Calculated properties

Bi2GaIn8 (space group Immm) by DFT (r2SCAN) => ωp 5.42 eV, root mean square (RMS) electron velocity on the Fermi surface 8.83 ×10⁵ m/s, bulk resistivity × electron mean free path 15.8 ×10⁻¹⁶ Ω m², smallest intraband plasma frequency 5.27 eV, maximum plasma frequency 5.58 eV, resistivity–mean free path product along the best axis 14.8 ×10⁻¹⁶ Ω m²